r²SCAN predicts that Ge1 Li2 O5 Ti1 (P4/nmm, #129) has a ΔH$_{f}$ of -2.53 eV/atom.
r2SCAN+U gives Mn1 O6 Ta2 (P4$_{2}$/mnm, #136) a ΔH$_{f}$ of -2.99 eV/atom.